Calculated properties

Zn4In2O7 (space group P6_3/mmc); r²SCAN; centre of the most intense infrared absorption band 321 1/cm; IR intensity of the most intense mode 3132 km/mol; total integrated IR intensity 7182 km/mol; highest longitudinal-optic (LO) polar mode frequency 759 1/cm
BiMgO(AsO4) (space group P-1); r²SCAN; centre of the most intense infrared absorption band 531 1/cm; IR intensity of the most intense mode 751 km/mol; total integrated IR intensity 5646 km/mol; highest longitudinal-optic (LO) polar mode frequency 899 1/cm
MgIn2SnAs4 (space group I-42m); r2SCAN+rVV10 and r2SCAN; centre of the most intense infrared absorption band 212 1/cm; IR intensity of the most intense mode 548 km/mol; total integrated IR intensity 1778 km/mol; highest longitudinal-optic (LO) polar mode frequency 304 1/cm
Y4MnS7 (space group Cm); r2SCAN and HSE06; centre of the most intense infrared absorption band 209 1/cm; IR intensity of the most intense mode 1389 km/mol; total integrated IR intensity 6930 km/mol; highest longitudinal-optic (LO) polar mode frequency 355 1/cm
ZnIn2Se3S (space group P1); r2SCAN+rVV10 and r2SCAN; centre of the most intense infrared absorption band 306 1/cm; IR intensity of the most intense mode 266 km/mol; total integrated IR intensity 1483 km/mol; highest longitudinal-optic (LO) polar mode frequency 327 1/cm
monoclinic lutetia (space group C2/m); r²SCAN; centre of the most intense infrared absorption band 294 1/cm; IR intensity of the most intense mode 906 km/mol; total integrated IR intensity 3795 km/mol; highest longitudinal-optic (LO) polar mode frequency 643 1/cm
Sr4OF6 (space group P4_2/nmc); r²SCAN; centre of the most intense infrared absorption band 238 1/cm; IR intensity of the most intense mode 731 km/mol; total integrated IR intensity 2898 km/mol; highest longitudinal-optic (LO) polar mode frequency 461 1/cm
In4AsP3 (space group Amm2); r2SCAN+rVV10 and r2SCAN; centre of the most intense infrared absorption band 297 1/cm; IR intensity of the most intense mode 703 km/mol; total integrated IR intensity 2865 km/mol; highest longitudinal-optic (LO) polar mode frequency 335 1/cm
Ba2BiFeO6 (space group Fm-3m); r2SCAN+U and HSE06; centre of the most intense infrared absorption band 220 1/cm; IR intensity of the most intense mode 6100 km/mol; total integrated IR intensity 10426 km/mol; highest longitudinal-optic (LO) polar mode frequency 620 1/cm
YPSe4 (space group P-1); r2SCAN+rVV10 and r2SCAN; centre of the most intense infrared absorption band 464 1/cm; IR intensity of the most intense mode 307 km/mol; total integrated IR intensity 1220 km/mol; highest longitudinal-optic (LO) polar mode frequency 481 1/cm
La5O2NS4 (space group C2/m); r²SCAN; centre of the most intense infrared absorption band 402 1/cm; IR intensity of the most intense mode 1369 km/mol; total integrated IR intensity 10563 km/mol; highest longitudinal-optic (LO) polar mode frequency 532 1/cm
LaSiTe3 (space group P2_1/c); r2SCAN+rVV10 and r2SCAN; centre of the most intense infrared absorption band 134 1/cm; IR intensity of the most intense mode 156 km/mol; total integrated IR intensity 995 km/mol; highest longitudinal-optic (LO) polar mode frequency 386 1/cm
LaAuO3 (space group Pbcm); r²SCAN; centre of the most intense infrared absorption band 562 1/cm; IR intensity of the most intense mode 1111 km/mol; total integrated IR intensity 3277 km/mol; highest longitudinal-optic (LO) polar mode frequency 682 1/cm
InAl3Te4 (space group P63mc); r2SCAN+rVV10 and r2SCAN; centre of the most intense infrared absorption band 255 1/cm; IR intensity of the most intense mode 444 km/mol; total integrated IR intensity 1324 km/mol; highest longitudinal-optic (LO) polar mode frequency 433 1/cm
Cs2PdCl4 (space group P4/mmm); r2SCAN+rVV10 and r2SCAN; centre of the most intense infrared absorption band 315 1/cm; IR intensity of the most intense mode 180 km/mol; total integrated IR intensity 360 km/mol; highest longitudinal-optic (LO) polar mode frequency 326 1/cm
AgInGeSe4 (space group I-4); r2SCAN+rVV10 and r2SCAN; centre of the most intense infrared absorption band 264 1/cm; IR intensity of the most intense mode 318 km/mol; total integrated IR intensity 1067 km/mol; highest longitudinal-optic (LO) polar mode frequency 289 1/cm
α-quartz GeO2 (space group P3121); r²SCAN; centre of the most intense infrared absorption band 841 1/cm; IR intensity of the most intense mode 784 km/mol; total integrated IR intensity 1823 km/mol; highest longitudinal-optic (LO) polar mode frequency 965 1/cm
Na4CoAuO5 (space group Cmcm); r2SCAN+U and HSE06; centre of the most intense infrared absorption band 558 1/cm; IR intensity of the most intense mode 608 km/mol; total integrated IR intensity 3858 km/mol; highest longitudinal-optic (LO) polar mode frequency 769 1/cm
BaSiS3 (space group C2/c); r2SCAN+rVV10 and r2SCAN; centre of the most intense infrared absorption band 589 1/cm; IR intensity of the most intense mode 720 km/mol; total integrated IR intensity 2028 km/mol; highest longitudinal-optic (LO) polar mode frequency 640 1/cm
SnNbMoO6 (space group P4_2nm); r2SCAN+U and HSE06; centre of the most intense infrared absorption band 383 1/cm; IR intensity of the most intense mode 3624 km/mol; total integrated IR intensity 11456 km/mol; highest longitudinal-optic (LO) polar mode frequency 768 1/cm
Bi14O20(SO4) (space group Cm); r²SCAN; centre of the most intense infrared absorption band 188 1/cm; IR intensity of the most intense mode 3132 km/mol; total integrated IR intensity 35984 km/mol; highest longitudinal-optic (LO) polar mode frequency 1116 1/cm
Ba2SrO3 (space group Fddd); r²SCAN; centre of the most intense infrared absorption band 135 1/cm; IR intensity of the most intense mode 1173 km/mol; total integrated IR intensity 4286 km/mol; highest longitudinal-optic (LO) polar mode frequency 437 1/cm
AgPS3 (space group C2/m); r²SCAN; centre of the most intense infrared absorption band 484 1/cm; IR intensity of the most intense mode 768 km/mol; total integrated IR intensity 1724 km/mol; highest longitudinal-optic (LO) polar mode frequency 636 1/cm
LiLa4AuO8 (space group Cmmm); r²SCAN; centre of the most intense infrared absorption band 278 1/cm; IR intensity of the most intense mode 2829 km/mol; total integrated IR intensity 11138 km/mol; highest longitudinal-optic (LO) polar mode frequency 624 1/cm